{"compound": "lithium tungsten chloride (LiWCl6)", "space_group": "R3, No. 146", "method": "r²SCAN", "density [g/cm³]": 3.36, "energy above competing phases [meV/atom]": 6, "cohesive energy [eV/atom]": 3.47}
{"compound": "yttrium cobalt iodide (Y7CoI12)", "space_group": "R-3, No. 148", "method": "r2SCAN+U+rVV10", "density [g/cm³]": 5.04, "energy above competing phases [meV/atom]": -3}
{"compound": "hexagonal BiRb3", "method": "r2SCAN+rVV10", "density [g/cm³]": 3.84, "energy above competing phases [meV/atom]": -96, "cohesive energy [eV/atom]": 1.74, "experimental value": "BiRb3 (cubic): density = 4.27 g/cm³ (X-ray density)"}
{"compound": "rutile GeO2", "space_group": "P42/mnm", "method": "r²SCAN", "density [g/cm³]": 6.22, "energy above competing phases [meV/atom]": -472, "cohesive energy [eV/atom]": 5.00, "experimental value": "density = 6.229 g/cm³ (tetragonal), cohesive energy = 340.9 kcal/mol (rutile)"}
{"compound": "AlB2AsO6", "space_group": "C2, No. 5", "method": "r²SCAN", "density [g/cm³]": 2.87, "energy above competing phases [meV/atom]": 53, "cohesive energy [eV/atom]": 5.97}
{"compound": "Cd2SeS", "space_group": "Pmc2_1, No. 26", "method": "r²SCAN", "density [g/cm³]": 5.15, "energy above competing phases [meV/atom]": 4, "cohesive energy [eV/atom]": 2.69}
{"compound": "yttrium chromium boride (YCrB4)", "space_group": "Cmmm, No. 65", "method": "r²SCAN", "density [g/cm³]": 5.18, "energy above competing phases [meV/atom]": -108, "cohesive energy [eV/atom]": 6.09, "states at Fermi level [per eV per atom]": 0.04, "experimental value": "YCrB4 (YCrB4 type, Pbam): density = 5.14 g/cm³"}
{"compound": "lanthanum nickel arsenide (LaNi2As2)", "space_group": "I4/mmm, No. 139", "method": "r²SCAN", "density [g/cm³]": 7.78, "cohesive energy [eV/atom]": 4.69, "states at Fermi level [per eV per atom]": 0.50}
{"compound": "Co2Cs2Te2Cl", "space_group": "I4/mmm, No. 139", "method": "r2SCAN+rVV10", "density [g/cm³]": 5.51, "energy above competing phases [meV/atom]": 91, "cohesive energy [eV/atom]": 3.49, "states at Fermi level [per eV per atom]": 0.23}
{"compound": "LiFe5O8", "space_group": "F-43m", "method": "r2SCAN+U", "density [g/cm³]": 4.64, "energy above competing phases [meV/atom]": 49, "experimental value": "LiFe5O8 (inverse spinel, P4332): density = 4.752 g/cm³"}
{"compound": "orthorhombic chromium vanadate", "method": "r²SCAN", "density [g/cm³]": 4.04, "cohesive energy [eV/atom]": 5.75}
{"compound": "Tl3VO4", "space_group": "Imm2", "method": "r2SCAN+rVV10", "density [g/cm³]": 8.01, "energy above competing phases [meV/atom]": -32, "cohesive energy [eV/atom]": 4.61}
{"compound": "W2Al", "space_group": "P-3m1", "system": "no spin", "method": "PBE", "density [g/cm³]": 13.89, "cohesive energy [eV/atom]": 6.74, "states at Fermi level [per eV per atom]": 0.55}
{"compound": "bismuth cobalt iron oxide (Bi2CoFeO6)", "space_group": "P2_1/c, No. 14", "method": "r2SCAN+U", "density [g/cm³]": 8.76}
{"compound": "MnC2N4", "space_group": "P-3m1, No. 164", "method": "r2SCAN+rVV10", "density [g/cm³]": 2.86, "energy above competing phases [meV/atom]": 487, "cohesive energy [eV/atom]": 5.16}
{"compound": "intermetallic LaPdGa2", "space_group": "Cmcm, No. 63", "method": "r²SCAN", "density [g/cm³]": 7.88, "energy above competing phases [meV/atom]": 51, "cohesive energy [eV/atom]": 4.23, "states at Fermi level [per eV per atom]": 0.63}
{"compound": "ZnCu2GeTe4", "space_group": "I-42m, No. 121", "method": "r²SCAN", "density [g/cm³]": 5.92, "energy above competing phases [meV/atom]": 12, "cohesive energy [eV/atom]": 3.01, "experimental value": "density = 6.067 g/cm³ (stannite, 300 K, X-ray)"}
{"compound": "yttrium rhodium platinum silicide (YRhPtSi2)", "space_group": "P4/nmm, No. 129", "method": "r²SCAN", "density [g/cm³]": 8.79, "cohesive energy [eV/atom]": 6.12, "states at Fermi level [per eV per atom]": 0.296}
{"compound": "barium calcium yttrium oxide (Ba2Ca3Y4O11)", "space_group": "C2/m, No. 12", "method": "PBE", "density [g/cm³]": 4.94, "energy above competing phases [meV/atom]": 26, "cohesive energy [eV/atom]": 6.19}
{"compound": "FeOCl", "space_group": "Pmn21", "method": "r2SCAN+U", "density [g/cm³]": 3.07, "energy above competing phases [meV/atom]": 68, "experimental value": "FeOCl (Pmmn): density = 3.606 g/cm³ (single crystal, X-ray density)"}
{"compound": "BeEuSiO4", "space_group": "P6_3, No. 173", "method": "r2SCAN+rVV10", "density [g/cm³]": 5.07, "energy above competing phases [meV/atom]": 12, "cohesive energy [eV/atom]": 6.40}
{"compound": "Ga2AgTe3I", "space_group": "Cm, No. 8", "method": "r²SCAN", "density [g/cm³]": 5.36, "energy above competing phases [meV/atom]": 21, "cohesive energy [eV/atom]": 2.77}
{"compound": "BaHfB2O6", "space_group": "R-3, No. 148", "method": "r²SCAN", "density [g/cm³]": 5.53, "energy above competing phases [meV/atom]": -38, "cohesive energy [eV/atom]": 6.99}
{"compound": "Ni3SbO6", "space_group": "P1, No. 1", "method": "r2SCAN+U", "density [g/cm³]": 6.37, "energy above competing phases [meV/atom]": 29}